r2SCAN on r2SCAN+rVV10 geometries run on α-cristobalite SiO2(101) with 4.9 Si-H per nm², surface O atom (bonded to 2 Si; 1.5 Å below the surface's top heavy atom; one of 4 alike) finished: Bader charge of O (ground state) = -1.62 e, Bader charge of O (with the core hole, counting its charge) = -0.90 e
r2SCAN meta-GGA run on monoclinic HfO2 in P21/c, interstitial Hf, charge +2, atom: O with 4 Hf at 2.11 to 2.22 Å, 2.1 Å from the defect finished: Bader charge of O (ground state) = -1.32 e, change in the Bader charge of O (from the perfect crystal) = -0.03 e
r2SCAN meta-GGA run on IGZO (InGaZnO4) in P2/m, complex of tungsten incorporated on the indium sublattice and interstitial fluorine, Ga and Zn ordered in rows, charge +2, on the In site with 6 O at 2.17 to 2.23 Å, atom: O with 1 W at 1.75 Å, 1 Zn at 2.08 Å and 1 F at 2.24 Å, 1.8 Å from the defect finished: Bader charge of O (ground state) = -1.01 e, change in the Bader charge of O (from the perfect crystal) = 0.27 e
r2SCAN on r2SCAN+rVV10 geometries run on a-Al2O3 with OH coverage of 7.2 nm⁻², surface O atom (bonded to H and Al, and to Zn of the adsorbate; 0.2 Å below the adsorbate-free surface's top heavy atom) beside reacted ZnEt2 (split into C2H5Zn (on O) and C2H5 (on Al)), adsorbed at an areal density of 0.45/nm² (remark: one small patch, and a learned potential made the glass; the surface is metastable, as it has a lower form; other products may be lower) finished: Bader charge of O (ground state) = -1.44 e, Bader charge of O (with the core hole, counting its charge) = -1.00 e
r2SCAN on r2SCAN+rVV10 geometries run on AlN(10-10), with one OH on each top Al and one H on each top N, surface O atom (bonded to 2 H and Al; donating an H bond to Cl, donating an H bond to O; 0.1 Å above the adsorbate-free surface's top heavy atom) beside reacted SiCl4 (split into Cl3Si (on O) and Cl (with no bond to the surface)), coverage 1.08 per nm² (remark: the surface is metastable, as it has a lower form; other products may be lower) finished: Bader charge of O (ground state) = -1.47 e, Bader charge of O (with the core hole, counting its charge) = -0.90 e
r2SCAN meta-GGA run on monoclinic zirconium dioxide in P21/c, complex of silicon incorporated on the zirconium sublattice and interstitial hydrogen, charge -1, atom: O with 3 Zr at 2.08 to 2.13 Å, 2.1 Å from the defect finished: Bader charge of O (ground state) = -1.29 e, change in the Bader charge of O (from the perfect crystal) = 0.07 e
r2SCAN meta-GGA run on wurtzite zinc oxide in P63mc, oxygen self-interstitial, charge 0, atom: O with 1 O at 1.47 Å and 2 Zn at 1.94 Å, part of the defect finished: Bader charge of O (ground state) = -0.72 e, change in the Bader charge of O (from the perfect crystal) = 0.55 e
r2SCAN meta-GGA run on sinoite (disilicon dinitride oxide), oxygen on the nitrogen site, charge -1, atom: O with 2 Si at 1.59 to 1.70 Å, part of the defect (remark: the vacancy's electrons may be shared out unevenly) finished: Bader charge of O (ground state) = -1.65 e, change in the Bader charge of O (from the perfect crystal) = -0.01 e